When the [Ce(NO3)(H2O)8]²⁺ complex in water (capped square antiprismatic, doublet, ligand bound by 1 O; ligand, in any protonation state: nitrate) is calculated with ωB97M-V/SMD//B3LYP-D4 with no outer waters, the intrinsic atomic orbital partial charge on cerium is 1.50 e, the NO3 ligand group charge from intrinsic atomic orbital analysis is -0.75 e, the mean IAO fragment charge per aquo ligand is 0.16 e, the intrinsic atomic orbital (IAO) charge of the most positive hydrogen is 0.428 e and the Ce atomic spin density is 1.01.